DFT results

When the (011) surface of CaYCuS3 (Cmcm) (ending in Cu over S, from the bulk band edges) is calculated with r²SCAN, the E$_{vac}$ − E$_{VBM}$ is 5.9 eV.
When a (001)-oriented surface of ordered GeSe$_{0.75}$S$_{0.25}$ (P-1, No. 2) (outermost layer 2 Ge, subsurface SeS, from the bulk band edges) is calculated with r2SCAN+rVV10, the E$_{vac}$ − E$_{VBM}$ is 4.9 eV.
When the (110) surface of NiMnO2F2 (P2/c) (ending in F over O, from the bulk band edges) is calculated with r2SCAN+U, the E$_{vac}$ − E$_{VBM}$ is 7.6 eV.
We ran HSE on a (010)-oriented surface of C$_{6}$H$_{4}$Cl$_{3}$CsN$_{2}$O$_{3}$ (P2$_{1}$/m, No. 11) (outermost layer O, subsurface H, from the bulk band edges) and found that its E$_{vac}$ − E$_{VBM}$ is 6.3 eV.
We ran HSE on a (10-1)-oriented surface of BaSn$_{2}$O$_{2}$(OH)$_{2}$ (P2$_{1}$/m, No. 11) (outermost layer H (out of OH), subsurface O (out of OH) and H, from the bulk band edges) and found that its E$_{vac}$ − E$_{VBM}$ is 4.5 eV.
We ran HSE on a (10-10)-oriented surface of Mg$_{8}$ZnN$_{6}$ (P6$_{3}$/mcm, No. 193) (outermost layer Mg$_{3}$N$_{2}$, subsurface Mg$_{2}$ZnN$_{2}$, from the bulk band edges) and found that its E$_{vac}$ − E$_{VBM}$ is 4.7 eV.
When a (01-1)-oriented surface of Ba(PF$_{6}$)F (P-1, No. 2) (outermost layer F, subsurface F, F and P, from the bulk band edges) is calculated with HSE, the E$_{vac}$ − E$_{VBM}$ is 10.7 eV.
We ran HSE on a (001)-oriented surface of Na$_{2}$CaP$_{2}$O$_{7}$ (P-1, No. 2) (outermost layer NaO, subsurface O, from the bulk band edges) and found that its E$_{vac}$ − E$_{VBM}$ is 7.7 eV.
When a (001)-oriented surface of Na(H$_{3}$PO$_{4}$)(HSO$_{4}$) (P2$_{1}$, No. 4) (outermost layer O, subsurface Na, from the bulk band edges) is calculated with HSE, the E$_{vac}$ − E$_{VBM}$ is 8.8 eV.
We ran HSE on a (001)-oriented surface of K$_{3}$Os(SO$_{2}$)(CN)$_{4}$·H$_{2}$O (P-1, No. 2) (outermost layer 2 K, subsurface 2 N, from the bulk band edges) and found that its E$_{vac}$ − E$_{VBM}$ is 5.2 eV.
When the (100) surface of Ga2CrMoO6 (C2/c) (ending in Ga over O, from the bulk band edges) is calculated with r2SCAN+U, the E$_{vac}$ − E$_{VBM}$ is 6.8 eV.
When a (10-1)-oriented surface of double perovskite La$_{2}$ZnTiO$_{6}$ (outermost layer O, subsurface O and O, from the bulk band edges) is calculated with HSE, the E$_{vac}$ − E$_{VBM}$ is 6.6 eV.